compound  space group  system  method  remark  result
the gas-phase protolysis Sc(Me-amd)Cp2 + HCOOH → Sc(HCOO)Cp2 + HMe-amd  -  HMe-amd: N,N'-dimethylacetamidine, Me-amd: N,N'-dimethylacetamidinate  ωB97X-D3(BJ)  -  distance between the newly bonded Sc and O atoms in the first product 2.19 Å; Sc–O Mayer bond order in the first product (new bond) 1.07; Hirshfeld charge q(Sc) in the first product 0.45 e; newly formed H–N bond distance in product 2 1.00 Å; MBO(H–N) for the new bond in the second product 0.97
β-Si3N4  P63/m  Ge on Si's site next to interstitial H, net spin 1 μB at charge -2 and 0 μB at charge -3, in a metastable form at charge -3  r2SCAN  it has rearranged away from the named sites; one charge is never the lowest (negative U); the pair isn't bound at some charges; one charge would lose its carrier to a band; such values missed their lab check  Franck–Condon energy EFC in final charge state -2, from the ground-state geometry of initial charge state -3 1.06 eV; S (q = -2, from the q = -3 geometry) 23; accepting-mode phonon energy ħΩ for charge state -2, along the -2/-3 configuration coordinate 39 meV; Franck–Condon energy EFC in final charge state -3, from the ground-state geometry of initial charge state -2 0.92 eV; S (q = -3, from the q = -2 geometry) 18; accepting-mode phonon energy ħΩ for charge state -3, along the -2/-3 configuration coordinate 45 meV
aqueous conversion of [Fe(C4H14N3)(OH)(H2O)3]³⁺ (octahedral, sextet, ligand bound by 2 amine N, protonated at amine N) to [Fe(C4H15N3)(OH)2(H2O)3]³⁺ (octahedral, sextet, ligand bound by 1 amine N, protonated at amine N ×2)  -  balanced by liquid water; ligand, in any protonation state: diethylenetriamine  ωB97M-V/SMD//B3LYP-D4 with 12 explicit outer waters and a learned potential's vibrations  not checked against measurements; unsure by about 10 kJ/mol  standard Gibbs free energy change at 25 °C 23.0 kJ/mol
Ir(111), with a quarter layer of O in fcc hollows (2×2)  -  band of the C-H stretch of CH bonded to two C and Ru (the higher in wavenumber of 2 such; 7 modes per cell) at the reacting site after the step Ru(EtCp)2 → C14H17Ru* + H* (Ru(EtCp)2 dissociates at a C-H bond of an ethyl's CH3), slab model with a cell area of 1.0 nm²  r2SCAN+rVV10  not checked against measurements; the product may have lower forms  absolute IR intensity A per cell (E-field perpendicular to the surface) 10 km/mol
[Sc(C5H7O2)(H2O)5]²⁺ = [Sc(C5H7O2)(OH)(H2O)3]⁺ + H2O + H⁺ (aqueous)  -  ligand, in any protonation state: acetylacetonate  PBE0-D3(BJ)/SMD//B3LYP-D4 with no outer waters and a literature proton hydration energy  the same calculation in ωB97M-V/SMD missed its lab check; the method's mean absolute error on like measurements is 4.1 log units  pKa value at 25 °C 1.9
CoAl  Pm-3m  under a constant hydrostatic pressure of 4 GPa, in tension along [111], other stresses relaxed, stress and strain counted from the hydrostatic state  r2SCAN  run without spin, though a magnetic state lies lower at the highest stress  d(Co–Al) of the most stretched bond at tensile strain ε = 0% 2.426 Å; d(Co–Al) of the most stretched bond at tensile strain ε = 1% 2.451 Å; d(Co–Al) of the most stretched bond at tensile strain ε = 2.5% 2.487 Å; d(Co–Al) of the most stretched bond at tensile strain ε = 5% 2.548 Å; d(Co–Al) of the most stretched bond at tensile strain ε = 7.5% 2.608 Å; d(Co–Al) of the most stretched bond at tensile strain ε = 10% 2.669 Å
rutile TiO2  -  point defect Co_Ti, net magnetization 1 μB (q = 0), 2 μB (q = -1), metastable geometry for q = -1  DD-r2SCAN  the same atoms are lower as another defect; a lower electronic state was found; depends on the cell's size; from an extrapolated curve; such barriers missed their lab check, and real ones can be far lower  classical barrier to electron trapping by the defect in charge state 0, from configuration-coordinate curves 0.65 eV
Si(100)-(2×1) with two Cl atoms per dimer, one at each end  -  F atom (in F2Si; bonded to Si; one of 2 alike) of reacted SiF2 (turned into ClF2Si (with Cl from the slab, on Si)), surface coverage 0.85 nm⁻²  r2SCAN+rVV10  other products may be lower  r(F-Si) 1.58 Å; height relative to the topmost heavy atom of the surface before adsorption 0.5 Å
AlN(0001) with 75% OH and 25% H2O on the top-layer Al sites  -  Cl atom (no bond to the surface; accepting 3 H bonds from O) of reacted SiH2Cl2 (split into ClH2Si (on O) and Cl (with no bond to the surface)), surface coverage 1.00 nm⁻²  r2SCAN on r2SCAN+rVV10 geometries  the slab has an unscreened polarization field; the surface is metastable, as it has a lower form; other products may be lower  ground-state QTAIM charge of Cl -0.73 e; atoms-in-molecules (AIM) charge on Cl with the core vacancy present and its charge counted 0.05 e; change in adsorbate Bader electron population from the ground state to the core-hole state (overestimates electron transfer) 0.21
Mg3CdTe4  P-43m  interstitial Cl, an ordered alloy, with the pure elements as reservoirs  rev-vdW-DF2 with HSE06 band edges  a lower state may be missing; not checked against measurements  midgap formation energy -0.80 eV; most stable charge state with the Fermi level at midgap -1 e
an α-In2Se3-type monolayer of In2Te3  -  uniform polarization reversal at fixed lattice, starting with the fourfold metal below and sixfold above, s is the path length over all atoms  r2SCAN+rVV10  not checked against measurements  height of the central anion above the average metal height at s = 2.13 Å 0.14 Å; height of the central anion above the average metal height at s = 2.43 Å 0.07 Å; height of the central anion above the average metal height at s = 2.71 Å 0.00 Å
GeO2 glass  -  one H2O molecule, at rest in the deepest energy well of a single cell, centered 2.5 Å from the closest atom of the undisturbed matrix, with a closest contact of 2.04 Å between H and O  r2SCAN+rVV10  a learned potential made the glass  7th highest harmonic vibrational wavenumber of the guest in the rigid glass 350 cm^-1; 8th highest harmonic vibrational wavenumber of the guest in the rigid glass 210 cm^-1; 9th highest harmonic vibrational wavenumber of the guest in the rigid glass 160 cm^-1